{"formula": "Bi3IrO7", "sg": "No. 2", "xc": "r²SCAN", "minimum iridium–oxygen bond distance d_min [Å]": 1.93, "minimum bismuth–oxygen bond distance d_min [Å]": 2.11}
{"formula": "Sr3Mn2WO9", "sg": "P-3m1", "xc": "r²SCAN", "minimum tungsten–oxygen bond distance d_min [Å]": 1.91, "minimum manganese–oxygen bond distance d_min [Å]": 1.93, "minimum strontium–oxygen bond distance d_min [Å]": 2.68}
{"formula": "lapieite (CuNiSbS3)", "xc": "r²SCAN", "minimum nickel–sulfur bond distance d_min [Å]": 2.21, "minimum copper–sulfur bond distance d_min [Å]": 2.26, "minimum antimony–sulfur bond distance d_min [Å]": 2.51}
{"formula": "TiNiP", "sg": "No. 62", "xc": "r²SCAN", "minimum nickel–phosphorus bond distance d_min [Å]": 2.25, "minimum titanium–phosphorus bond distance d_min [Å]": 2.53}
{"formula": "BaLaRh", "sg": "R-3m", "xc": "r2SCAN+rVV10", "minimum lanthanum–rhodium bond distance d_min [Å]": 2.79, "minimum barium–rhodium bond distance d_min [Å]": 3.12}
{"formula": "SrAg2GeSi", "sg": "No. 107", "xc": "r²SCAN", "minimum germanium–silicon bond distance d_min [Å]": 2.39, "minimum silver–silicon bond distance d_min [Å]": 2.61, "minimum strontium–germanium bond distance d_min [Å]": 3.33}
{"formula": "Nb4VS8", "sg": "No. 194", "xc": "r²SCAN", "minimum vanadium–sulfur bond distance d_min [Å]": 2.44, "minimum niobium–sulfur bond distance d_min [Å]": 2.45}
{"formula": "magnetoplumbite-type strontium hexaaluminate", "xc": "r²SCAN", "minimum aluminum–oxygen bond distance d_min [Å]": 1.75, "minimum strontium–oxygen bond distance d_min [Å]": 2.74}